Simulation summary

crystal; symmetry; case; method; result; observed
CaMg2Bi2; P-3m1; -; r2SCAN0; calculated smallest direct gap 2.087 eV; -
TiO2; P6222; [1-100], [11-20] shear strain component = +4.5%; DFT-PBEsol; calculated bandgap 3.37 eV; unstrained TiO2 (phase not stated): band gap 3.0 eV (298 K)
Cd5ZnTe6; P3m1; +0.75% biaxial strain in the (11-20) plane; DFT (LDA); out-of-plane strain ε⊥ for the (11-20) orientation -0.743 %; -
ZnLiF3; Pnma; -; DFT-PBEsol; "Hill shear modulus 33.81 GPa; aggregate Young's modulus Y (VRH) 89.12 GPa; Poisson's ratio from the Hill-averaged bulk and shear moduli 0.318; polycrystalline longitudinal sound velocity 5.504 km s⁻¹; polycrystalline shear wave velocity 2.845 km s⁻¹"; -
Mn2Ba3Se8; R-3m; -; DFT-r2SCAN; magnetic moment per atom 0.31 μB per atom; -
BiSb3Se3Te3; R3m; ε_[100] = +0.8%, uniaxial; PBE+D3; mean atomic volume 30.8 Å^3/atom; -
AlCoCu2; P-3m1; -; DFT-PBE; "a-axis lattice constant 2.630 angstrom; c 8.371 angstrom; mass density 7.052 g/cm³; average nearest-neighbor distance 2.575 angstrom; smallest first-neighbour distance of cobalt 2.565 angstrom; longest Co bond length in the first coordination shell 2.630 angstrom"; -
LiKSe; P4/nmm; ε_[100] = +1.6%, uniaxial; PBE+D4; "E_strain 0.841 meV per atom; axial stress under uniaxial loading (tensile positive) 0.693 GPa"; -
NbTiSr2O6; P4/mmm; -; DFT-PBEsol; ΔHf -3.14 eV per atom; -
cubic spinel In2ZnO4; -; ε_[111] = +1%, uniaxial; DFT-PBE; conduction-band effective mass 0.17 m_e; -
Ge2SSe; P21/c; -; rev-vdW-DF2; "mass density 4.785 g/cm³; average nearest-neighbor distance 2.490 angstrom; a-axis lattice constant 5.761 angstrom; cell length b 10.83 angstrom; c 5.750 angstrom; conventional unit-cell parameter β 97.48 deg"; -
Ti2SrBaO6; Pm; ε_[010] = +1.5%, uniaxial; DFT-PBEsol; mean atomic volume 12.4 Å^3/atom; -